compound, symmetry, case, method, remark, result
4H-silicon carbide, No. 186, "C vacancy defect neighboring H at an interstitial site, at the h site of C, total magnetic moment 1 μ_B for q = +2 and 0 μ_B for q = +1, metastable configuration for q = +1", HISS, one charge is never the lowest (negative U); such values missed their lab check, 0 K emission peak width (FWHM) for capture of a CBM electron by the +2 charge state 0.40 eV
Si (silicon), -, "substitutional Al atom neighboring a substitutional Ga atom, total magnetic moment 0 μB for q = 0 and 1 μB for q = -1", HISS, such values missed their lab check, 0 K emission peak width (FWHM) for capture of a CBM electron by the 0 charge state 0.23 eV; emission bandwidth at 0 K for hole capture by a center of charge -1 0.17 eV
corundum (aluminum oxide), -, "Pb dopant on an Al site, total magnetic moment 1 μB for q = 0 and 0 μB for q = -1", HISS, such values missed their lab check, 0 K emission peak width (FWHM) for capture of a CBM electron by the 0 charge state 0.70 eV; emission bandwidth at 0 K for hole capture by a center of charge -1 0.65 eV
GaP (gallium(III) phosphide), -, "Ta dopant on a Ga site, total magnetic moment 1 μB for q = +1 and 2 μB for q = 0", HISS, such values missed their lab check, 0 K emission peak width (FWHM) for capture of a CBM electron by the +1 charge state 0.14 eV; emission bandwidth at 0 K for hole capture by a center of charge 0 0.14 eV
β-silicon nitride, -, "Hf dopant on a Si site neighboring a N vacancy defect, N sublattice position coordinated by 3 Si atoms, mean separation 1.73 Å, total spin magnetization 0 μB (charge state -1), 1 μB (charge state -2), metastable state of the -2 defect", DD-r2SCAN, such values missed their lab check, 0 K emission peak width (FWHM) for capture of a CBM electron by the -1 charge state 0.51 eV; emission bandwidth at 0 K for hole capture by a center of charge -2 0.52 eV
monoclinic HfO2, P21/c, "Nb on Hf's site next to Si on Hf's site, net spin 1 μB at charge 0 and 2 μB at charge -1, in a metastable form at charge 0", DD-r2SCAN, the host also self-traps holes; such values missed their lab check, emission bandwidth at 0 K for hole capture by a center of charge -1 0.55 eV
GaAs (gallium(III) arsenide), -, "antisite Ga on the As sublattice neighboring an As vacancy defect, M_tot = 1 μ_B at q = -2, M_tot = 0 μ_B at q = -3, metastable state at q = -2", HISS, one charge is never the lowest (negative U); the same atoms are lower as another defect; such values missed their lab check, 0 K emission peak width (FWHM) for capture of a CBM electron by the -2 charge state 0.17 eV; emission bandwidth at 0 K for hole capture by a center of charge -3 0.12 eV
ordered Hf0.5Zr0.5O2, No. 7, "O vacancy defect neighboring H at an interstitial site, O position, neighbour shell 1 Hf + 2 Zr averaging 2.11 Å, spin moment 1 μB at q = -2, 0 μB at q = -3", HSE06 hybrid DFT, the host also self-traps holes; such values missed their lab check, emission bandwidth at 0 K for hole capture by a center of charge -3 0.45 eV
ZnO (zinc(II) oxide), -, "Fe dopant on a Zn site, total magnetic moment 5 μB for q = +1 and 4 μB for q = 0", HISS, such values missed their lab check, emission bandwidth at 0 K for hole capture by a center of charge 0 0.59 eV
β-gallium(III) oxide, No. 12, "Ti dopant on a Ga site neighboring an O vacancy defect, Ga site with 6 O neighbours at a mean 2.00 Å and O site with 4 Ga neighbours at a mean 2.01 Å, magnetic moment 0 μ_B at q = +3 and 1 μ_B at q = +2", HSE06 hybrid DFT, one charge is never the lowest (negative U); the pair isn't bound at some charges; the host also self-traps holes; such values missed their lab check, emission bandwidth at 0 K for hole capture by a center of charge +2 0.57 eV
rutile stannic oxide, No. 136, "Zn dopant on a Sn site, total magnetic moment 3 μB for q = +1 and 2 μB for q = 0", HSE06 hybrid DFT, the same atoms are lower as another defect; such values missed their lab check, 0 K emission peak width (FWHM) for capture of a CBM electron by the +1 charge state 0.45 eV